Simulation summary

Ti2W2SeSTe6 (Pm)
functional: optB88-vdW
atomic volume: 26 A^3/atom

PbAuPr (P6_3/mmc)
functional: GGA-PBE
net magnetization: 0.8 μ_B/atom